| crystal | system | method | remark | E_surf [J/m^2] | experimental value |
|---|---|---|---|---|---|
| molybdenum (Mo) | (110) face, thickness t = 11.2 Å | LDA | doubtful: it includes the strain energy of another functional's geometry | 3.3 | Mo (Im-3m): mean surface energy 1.96 J/m² (solid at melting point) |